Calculated properties

Compound	System	Functional	Shortest distance from the molecule's C to the surface's Ru [angstrom]	Height of the precursor's Ru relative to the undisturbed layer's topmost non-H atom [angstrom]	sum of the Bader net atomic charges over the adsorbed molecule [e]
clean Ru(0001)	bis(cyclopentadienyl)ruthenium adsorbed on a full inhibitor layer of (dimethylamino)trimethylsilane (bound by SiMe3(NMe2) → SiC5H14N* + ½ H2; 1.9 per nm²), less one molecule per cell,, 1.57 nm² cell	r2SCAN+rVV10	2.45	-0.3	-0.04